Computed values

At the PET-OMAD-S (machine-learned potential) level, a Hg substitutional on Cu (HgCu) in alpha-CuInSe2 (site fraction 1/8) shows an energy of substitution of 0.49 eV.
According to DFT (r2SCAN), an Ag substitutional on Au (AgAu) (next to 8 Au and 6 Mg) in Mg2Au4Sn in C2/m (site fraction 1/24) (remark: doubtful: it includes the strain energy of another functional's geometry) has an energy of substitution of 0.10 eV.